DFT results

clean (110)-oriented RuAl surface, surface Al atom (bonded to 6 Ru and Al, and to N and Si of the adsorbate; 0.2 Å above the adsorbate-free surface's top heavy atom) beside reacted SiH3(NEt2) (split into C4H11NSi (on Al and Ru) and 2 × H (on Ru)), surface coverage 1.00 nm⁻² by r2SCAN ΔSCF on r2SCAN+rVV10 geometries (remark: its lab check passed, but had no case like this; other products may be lower) -> Al 2p3/2 BE shift from the substrate signal 0.65 eV, initial-state part of BE(Al 2p3/2) − BE(substrate Al 2p3/2) 0.70 eV, final-state contribution to the Al 2p3/2 core-level shift relative to the substrate peak -0.05 eV
otherwise hydrogen-terminated Si(110) surface, band of the symmetric Ge-H stretch of GeH3 bonded to Si (one mode per cell) at the reacting site before the step GeH3* → GeH* + H2(g) (at two bonded surface atoms (Si-GeH3 and Si-H)), computational cell 1.3 nm² in area by r2SCAN+rVV10 -> vibrational frequency in the harmonic approximation 2112 cm⁻¹, anharmonic wavenumber ν̃_anh (Morse approximation) 2034 cm⁻¹, harmonic wavenumber after deuteration (H → D) 1498 cm⁻¹
TaNi3 (P21/m), r²SCAN geometry, a < b < c setting by LAK + Boltzmann transport with a constant mean free path (remark: the same calculation in r2SCAN missed its lab check; the mean Hall coefficient's sign depends on the scattering that is assumed; so anisotropic that a polycrystal's value can lie far from the mean) -> ordinary Hall coefficient R0 in the weak-field limit at 295 K, averaged over directions (negative for electron-like carriers) -1.17 ×10⁻¹⁰ m³/C
clean molybdenum (110) surface, ordered monolayer of the alcohol C18H38O (R-OH → RO* + ½ H2, R = octadecyl), 4.77 molecules/nm², 1 per cell by optB88-vdW on rev-vdW-DF2 geometries (remark: this kind of calculation missed its lab check; such changes were mostly too negative; noisy by about 0.05 eV) -> coating-induced work function change -2.09 eV
dissociation step *NH2NH → *NH2 + *NH on the (110) facet of W by optB88-vdW//rev-vdW-DF2 (remark: not checked against measurements) -> reaction energy with each species adsorbed separately -2.43 eV
C40 NbSi2 (P6222) by RPBE (remark: not checked against measurements) -> (ħω_p,a)² 8.88 eV², square of the intraband plasma energy along the c axis 14.8 eV²
ZnInGaO4 (R3m), Pt on Zn's site, ordered model, charge +2, 2 unpaired electrons by DFT (PBEsol) (remark: its small supercell probably lowers the symmetry) -> 5th shortest Pt–O interatomic distance 2.04 Å, bond-stretching force constant k between Pt and its 5th closest O atom 9.8 eV/Å²
baddeleyite-type HfO2, S–H complex (S_O–H_i), charge +1, on the O site with 3 Hf at 2.04 to 2.14 Å, atom: O with 1 H at 0.98 Å, 3 Hf at 2.22 to 2.27 Å, 2 O at 2.53 to 2.66 Å and 1 S at 2.67 Å, 1.0 Å from the defect by PBEsol ΔSCF on r2SCAN geometries (remark: such values missed their lab check) -> O 1s binding energy shift with respect to the corresponding site in the pristine bulk 1.99 eV, O 1s core-level binding energy shift relative to the average over O sites in the perfect crystal 1.76 eV